First-principles data

Zr2SSe3 (space group Cm), sheet, 1 layer
functional: revTPSS
remark: doubtful: it includes the strain energy of another functional's geometry
ΔH_f: -1.45 eV atom⁻¹

ferroelectric LiNbO3 (space group R3c), (11-20)-oriented surface, 10.3 Å slab
functional: AM05
electron affinity χ: 3.66 eV
experiment: LiNbO3 (R3c): electron affinity = 1.5 eV

InBP2 (space group R3m), (11-20)-oriented surface, 7.3 Å slab
functional: optB86b-vdW
electron affinity χ: 4.53 eV

ordered PbTe0.75Se0.25 (space group Pm-3m)
functional: DFT (PBEsol)
density: 8.369 g/cm^3
mean nearest-neighbour distance: 3.175 angstrom
lattice constant a: 6.350 angstrom
mean bond length at the Se site for 6-fold coordination: 3.175 angstrom
mean bond length at the Te site for 6-fold coordination: 3.175 angstrom

RuNi2Si6 (space group Immm), neutral Si on the Ni site (SiNi), 36 atoms/cell
functional: DFT (r2SCAN)
electronic DOS in a window of about ±0.4 eV centered on the Fermi energy: 0.206 states/eV per atom

Na3YIn2S6 (space group C2/m)
functional: DFT (PBEsol)
transverse wave speed c_T in a polycrystalline solid: 2.788 km s⁻¹
Θ_D (elastic): 332.9 K

RuFe2Ni (space group P4/mmm), (110) surface, 4.2 Å film
functional: LDA (VWN)
electronic DOS in a window of about ±0.2 eV centered on the Fermi energy: 1.843 states/eV per atom
near-E_F spin polarization: -7.03 %
maximum local spin moment: 2.806 μB

Nb5CN4 (space group I4/m), (110)-oriented surface, 19.7 Å slab
functional: DFT (PBEsol)
vacuum work function: 3.27 eV